First-principles data

(cyclopentadienyl)tris(dimethylamido)hafnium adsorbed on a full inhibitor layer of acetic acid (bound by AcOH + OH* → C2H3O2* + H2O; 3.4 per nm²) on a-SiO2 with a surface OH coverage of 4.1 per nm² (1.45 nm² cell) was studied in transition-state theory on HSE06-D3(BJ)//r2SCAN+rVV10 (remark: not checked against measurements; one patch of a glass that a learned potential made; the slab has a lower form; with estimated vibrations), where its Arrhenius activation energy for molecular desorption (250 °C) equals 0.71 eV, its log10(k_des/s⁻¹) for molecular desorption at 150 °C equals 10.7 and its log10(k_des/s⁻¹) for molecular desorption at 250 °C equals 12.3. Within transition-state theory on rev-vdW-DF2//r2SCAN+rVV10, tricarbonyl(trimethylenemethane)ruthenium adsorbed on a full inhibitor layer of trimethoxy(propyl)silane (bound by Si(nPr)(OMe)3 → SiC5H13O2* + CH3O*; 1.7 per nm²), less one molecule per cell, on clean TiN (100) facet (1.78 nm² cell) (remark: not checked against measurements; with estimated vibrations) is found to have an Arrhenius activation energy for molecular desorption (250 °C) of 1.18 eV, a log10(k_des/s⁻¹) for molecular desorption at 150 °C of 5.3, a log10(k_des/s⁻¹) for molecular desorption at 250 °C of 8.0 and a log10(k_des/s⁻¹) for molecular desorption at 350 °C of 9.8. Within transition-state theory on r2SCAN+rVV10, tetrakis(dimethylamido)hafnium adsorbed on a full inhibitor layer of acetic acid (bound by AcOH → C2H3O2* + ½ H2; 6.7 per nm²), less one molecule per cell, on bare Cu(111) (1.48 nm² cell) (remark: not checked against measurements; with estimated vibrations) is found to have an Arrhenius activation energy for molecular desorption (250 °C) of 0.78 eV, a log10 of the prefactor of molecular desorption in s⁻¹ at 250 °C of 19.1, a log10(k_des/s⁻¹) for molecular desorption at 150 °C of 9.8, a log10(k_des/s⁻¹) for molecular desorption at 250 °C of 11.6 and a log10(k_des/s⁻¹) for molecular desorption at 350 °C of 12.8. Within transition-state theory on r2SCAN+rVV10, bis(ethylcyclopentadienyl)ruthenium adsorbed on a full inhibitor layer of 3-hexyne (bound by hexyne → C6H9* + ½ H2; 3.3 per nm²) on clean Mo(110) surface (1.54 nm² cell) (remark: not checked against measurements; with estimated vibrations) is found to have an Arrhenius activation energy for molecular desorption (250 °C) of 0.70 eV, a log10 of the prefactor of molecular desorption in s⁻¹ at 250 °C of 18.2, a log10(k_des/s⁻¹) for molecular desorption at 150 °C of 9.9, a log10(k_des/s⁻¹) for molecular desorption at 250 °C of 11.5 and a log10(k_des/s⁻¹) for molecular desorption at 350 °C of 12.6. TiCl4 adsorbed on a full inhibitor layer of butanethiol (bound by BuSH → C4H9S* + ½ H2; 5.7 per nm²) on clean Ru(0001) surface (1.57 nm² cell) was studied in transition-state theory on optB88-vdW//r2SCAN+rVV10 (remark: not checked against measurements; with estimated vibrations), where its Arrhenius activation energy for molecular desorption (250 °C) equals 0.65 eV, its log10(k_des/s⁻¹) for molecular desorption at 150 °C equals 8.4, its log10(k_des/s⁻¹) for molecular desorption at 250 °C equals 9.9 and its log10(k_des/s⁻¹) for molecular desorption at 350 °C equals 10.9. Within transition-state theory on HSE06-D3(BJ)//r2SCAN+rVV10, Mo(CO)6 adsorbed on a full inhibitor layer of pivalic acid (bound by tBuCOOH + NH2* → C5H9O2* + NH3; 3.4 per nm²), less one molecule per cell, on a-Si3N4 with 4.3 NH2/nm² and 4.3 NH/nm² (1.16 nm² cell) (remark: not checked against measurements; one patch of a glass that a learned potential made; the slab has a lower form; with estimated vibrations) is found to have an Arrhenius activation energy for molecular desorption (250 °C) of 0.55 eV, a log10(k_des/s⁻¹) for molecular desorption at 150 °C of 9.9, a log10(k_des/s⁻¹) for molecular desorption at 250 °C of 11.2 and a log10(k_des/s⁻¹) for molecular desorption at 350 °C of 12.0. Within transition-state theory on r2SCAN+rVV10, Mo(C6H6)2 adsorbed on a full inhibitor layer of aniline (bound by aniline → C6H6N* + ½ H2; 2.0 per nm²), less one molecule per cell, on clean W(110) surface (1.48 nm² cell) (remark: not checked against measurements; a structure isn't fully relaxed; with estimated vibrations) is found to have an Arrhenius activation energy for molecular desorption (250 °C) of 4.30 eV, a log10 of the prefactor of molecular desorption in s⁻¹ at 250 °C of 17.6, a log10(k_des/s⁻¹) for molecular desorption at 150 °C of -33.7, a log10(k_des/s⁻¹) for molecular desorption at 250 °C of -23.8 and a log10(k_des/s⁻¹) for molecular desorption at 350 °C of -17.2. H2O adsorbed on a full inhibitor layer of aniline (bound by aniline + OH* → C6H6N* + H2O; 3.9 per nm²) on a-Ta2O5 with a surface OH coverage of 4.7 per nm² (1.27 nm² cell) was studied in transition-state theory on r2SCAN+rVV10 (remark: this method missed its lab check on layers' densities and losses; one patch of a glass that a learned potential made; the slab has a lower form), where its Arrhenius activation energy for molecular desorption (250 °C) equals 0.81 eV, its log10 of the prefactor of molecular desorption in s⁻¹ at 250 °C equals 16.1, its log10(k_des/s⁻¹) for molecular desorption at 150 °C equals 6.5, its log10(k_des/s⁻¹) for molecular desorption at 250 °C equals 8.3, its log10(k_des/s⁻¹) for molecular desorption at 350 °C equals 9.6 and its log10(k_des/s⁻¹) for molecular desorption at 450 °C equals 10.4. MoF6 adsorbed on a full inhibitor layer of ethanol (bound by EtOH + OH* → C2H5O* + H2O; 5.4 per nm²), less one molecule per cell, on a-Al2O3 with a surface OH coverage of 7.2 per nm² (1.11 nm² cell) was studied in transition-state theory on optB88-vdW//r2SCAN+rVV10 (remark: not checked against measurements; one patch of a glass that a learned potential made; the slab has a lower form; with estimated vibrations), where its Arrhenius activation energy for molecular desorption (400 °C) equals 0.87 eV, its log10(k_des/s⁻¹) for molecular desorption at 250 °C equals 9.9, its log10(k_des/s⁻¹) for molecular desorption at 400 °C equals 11.7 and its log10(k_des/s⁻¹) for molecular desorption at 550 °C equals 12.9. HfCl4 adsorbed on a full inhibitor layer of bis(dimethylamino)dimethylsilane (bound by SiMe2(NMe2)2 + H* → SiC4H12N* + C2H7N; 2.0 per nm²), less one molecule per cell, on a-TiO2 with a surface OH coverage of 4.1 per nm² (1.46 nm² cell) was studied in transition-state theory on r2SCAN+rVV10 (remark: not checked against measurements; one patch of a glass that a learned potential made; with estimated vibrations), where its Arrhenius activation energy for molecular desorption (250 °C) equals 1.70 eV, its log10 of the prefactor of molecular desorption in s⁻¹ at 250 °C equals 17.8, its log10(k_des/s⁻¹) for molecular desorption at 150 °C equals -2.5, its log10(k_des/s⁻¹) for molecular desorption at 250 °C equals 1.4 and its log10(k_des/s⁻¹) for molecular desorption at 350 °C equals 4.0. Within transition-state theory on r2SCAN+rVV10, MoO2Cl2 adsorbed on a full inhibitor layer of 3-hexyne (bound by hexyne + H* → C6H11*; 2.7 per nm²) on amorphous MoO3 with 4.1 OH/nm² (model of the native oxide on Mo) (1.46 nm² cell) (remark: not checked against measurements; one patch of a glass that a learned potential made; with estimated vibrations) is found to have an Arrhenius activation energy for molecular desorption (400 °C) of 0.67 eV, a log10 of the prefactor of molecular desorption in s⁻¹ at 400 °C of 18.1, a log10(k_des/s⁻¹) for molecular desorption at 250 °C of 11.6 and a log10(k_des/s⁻¹) for molecular desorption at 400 °C of 13.0. Within transition-state theory on r2SCAN+rVV10, H2O adsorbed on a full inhibitor layer of (dimethylamino)trimethylsilane (bound by SiMe3(NMe2) + H* → SiC3H9* + C2H7N; 2.5 per nm²) on a-HfO2 with a surface OH coverage of 6.7 per nm² (1.19 nm² cell) (remark: this method missed its lab check on layers' densities and losses; one patch of a glass that a learned potential made) is found to have an Arrhenius activation energy for molecular desorption (250 °C) of 0.91 eV, a log10 of the prefactor of molecular desorption in s⁻¹ at 250 °C of 16.5, a log10(k_des/s⁻¹) for molecular desorption at 150 °C of 5.7, a log10(k_des/s⁻¹) for molecular desorption at 250 °C of 7.8, a log10(k_des/s⁻¹) for molecular desorption at 350 °C of 9.2 and a log10(k_des/s⁻¹) for molecular desorption at 450 °C of 10.2.